First-principles data

compound, space group, case, method, result
monoclinic Ca2Ga2GeO7, "P2_1, #4", conduction electrons, HSE06+SOC, Seebeck coefficient at 900 K (doping 1e+18 per cm³) -521 μV/K; Seebeck coefficient at 900 K (doping 1e+19 per cm³) -325 μV/K; Seebeck coefficient at 900 K (doping 1e+20 per cm³) -146 μV/K
monoclinic MgZn2O3, "Cc, #9", evaluated at temperature T = 300 K, DFT (r2SCAN), lattice thermal conductivity 26 W/(m K); isotopically pure lattice thermal conductivity 28 W/(m K); lattice thermal conductivity in 100 nm grains 12 W/(m K); lattice thermal diffusivity 9.6 mm²/s; isochoric heat capacity 2.72 MJ/(m³ K); heat capacity weighted anharmonic linewidth percent of frequency 0.96
rhombohedral CaCN2, "R-3m, #166", conduction electrons, r²SCAN+SOC, Seebeck coefficient at 300 K (doping 1e+18 per cm³) -433 μV/K; Seebeck coefficient at 300 K (doping 1e+19 per cm³) -240 μV/K; Seebeck coefficient at 300 K (doping 1e+20 per cm³) -83 μV/K; Seebeck coefficient at 300 K (doping 1e+21 per cm³) -43 μV/K
rhombohedral LiRuF6, "R-3, #148", -, DFT (r2SCAN), vibrational free energy (50 K) 59 meV/atom; vibrational free energy (100 K) 56 meV/atom; vibrational free energy (200 K) 45 meV/atom; vibrational free energy (298 K) 25 meV/atom; vibrational free energy (600 K) -74 meV/atom; vibrational free energy (1000 K) -260 meV/atom
ferroelectric SrBi2Ta2O9, -, evaluated at temperature T = 300 K, DFT (r2SCAN), cubic forces at classical thermal displacements percent of harmonic 15; four phonon percent of heat carrying phonons scattering 14; tunnelling percent of conductivity 43
rhombohedral RbPt2S3, "R-3m, #166", -, hybrid DFT (HSE06), electronic permittivity 6.58; refractive index 2.56; birefringence 0.987; reflectance below the gap 0.193; electronic polarisability 22.8 Å³ per formula unit
orthorhombic CdV3O7, "Pnma, #62", -, r²SCAN+U, nearest neighbours (V–O) 1.62 Å; nearest neighbours (Cd–O) 2.22 Å
cubic Co3MnTe4, "P-43m, #215", -, r²SCAN+U and PBEsol+U, largest longitudinal e 0.31 C/m²; largest longitudinal d 7.9 pC/N; largest shear d 13.8 pC/N; size of hydrostatic d 0.0 pC/N; largest longitudinal g 68.2 mV m/N; largest thickness coupling k2 1.6 %